Simulation summary

[hybrid DFT (HSE06)] Mg2GeSe4 (I-42m), (101) surface plane, 10.5 Å film: electron affinity χ = 3.9 eV
[HISS] FeSbSe (P21/c), (010) surface plane, 9.0 Å film: electron affinity χ = 4.4 eV
[DFT (r2SCAN)] Au2TlRbI4 (I222), (001) surface plane, 13.0 Å film: electron affinity χ = 3.2 eV
[HISS] MnFe2F8 (I-42m), (101) surface, 13.0 Å film (remark: not the ground state; doubtful: this k-mesh is coarse for a metal): electron affinity χ = 6.4 eV
[PBEsol+D3] BiAuCaSe3 (P21/m), (001) surface plane, 9.5 Å film: electron affinity χ = 4.7 eV
[optB88-vdW] BaHfSe3 (Cmcm), (001) surface, 10.4 Å film: electron affinity χ = 3.4 eV
[hybrid DFT (HSE06)] CoTeBr (C2/m), isolated sheet, 3 layers: electron affinity χ = 4.2 eV
[DFT-PBEsol] CaO2 (Pna21), (010) surface plane, 5.4 Å film: electron affinity χ = 1.3 eV
[r2SCAN+rVV10] AlGaS2Se (Cm), (010) surface plane, 11.2 Å film: electron affinity χ = 4.0 eV
[DFT (r2SCAN)] LiScAuAl (F-43m), (110) surface, 4.5 Å film: electron affinity χ = 3.4 eV
[r2SCAN+D3(BJ)] YSI (Pmmn), sheet, 2 layers: electron affinity χ = 3.8 eV
[hybrid DFT (HSE06)] LaCaPTe (R3m), (11-20) surface plane, 19.5 Å film: electron affinity χ = 3.0 eV
[rVV10] ordered In0.5Ga0.5S0.5Se0.5 (P3m1), isolated sheet, 4 layers (remark: doubtful): electron affinity χ = 5.6 eV
[r2SCAN+D3(BJ)] InGa4As4Sb (Imm2), (100) surface, 8.3 Å film: electron affinity χ = 3.9 eV
[HISS] Sr2GeO4 (Fddd), (010) surface plane, 10.4 Å film: electron affinity χ = 1.9 eV
[r2SCAN+D4] Mg2AgInS4 (Cm), (010) surface, 6.1 Å film: electron affinity χ = 4.1 eV
[HISS] Ga2BAs3 (I-4m2), (100) surface plane, 7.5 Å film: electron affinity χ = 4.2 eV
[hybrid DFT (HSE06)] BiKSe2 (R3m), (11-20) surface plane, 6.3 Å film: electron affinity χ = 3.0 eV
[r2SCAN+D3(BJ)] Mo2WSe3Te3 (Cm), isolated sheet, 2 layers (remark: doubtful): electron affinity χ = 3.6 eV
[DFT-PBEsol] Na5HCl4 (I4/mmm), (100) surface plane, 7.8 Å film: electron affinity χ = 1.8 eV
[DFT (r2SCAN)] Nb2SnBaO8 (C2/m), (110) surface plane, 10.0 Å film: electron affinity χ = 2.5 eV
[DFT (r2SCAN)] MgBa2F6, film, in (100) orientation,, about 8 Å thick (on the ordered crystal's own axes), with Br for the outermost F: electron affinity χ = 1.8 eV
[TPSS] GeBi2Se4 (R3m), sheet, 1 layer (remark: doubtful): electron affinity χ = 4.8 eV
[hybrid DFT (HSE06)] Cu3YLa2O6 (C2/m), (110) surface plane, 10.8 Å film: electron affinity χ = 1.3 eV
[hybrid DFT (HSE06)] BiSrBaAt (R3m), (11-20) surface plane, 5.0 Å film: electron affinity χ = 2.4 eV
[BLYP] K2AgCoH6 (P-3m1), (11-20) surface, 11.2 Å film: electron affinity χ = 1.9 eV
[DFT (LDA)] YScN2 (I41/amd), (001) surface, 7.0 Å film: electron affinity χ = 3.4 eV
[r2SCAN+D3(BJ)] In3BiSb2Te9 (Cm), isolated sheet, 1 layer (remark: doubtful): electron affinity χ = 4.8 eV
[rev-vdW-DF2] TiS3, isolated sheet: electron affinity χ = 5.2 eV
[DFT-PBEsol] ordered Rb0.5K0.5Au (Amm2), (010) surface plane, 7.0 Å film: electron affinity χ = 2.3 eV
[hybrid DFT (HSE06)] RbSb2 (C2/m), (110) surface, 8.0 Å film: electron affinity χ = 2.4 eV
[N12-SX] ordered Rb2Se0.5Te0.5 (R-3m), (11-20) surface plane, 11.6 Å film: electron affinity χ = 1.4 eV